With r²SCAN+U, we obtain for Na2CoGeO4 (#7) a shear modulus of 27 GPa and a Young's modulus of 73 GPa.
Calculations on cubic antiperovskite Sr3SnO with DFT-r2SCAN yield a shear modulus of 40 GPa and a Young's modulus of 95 GPa.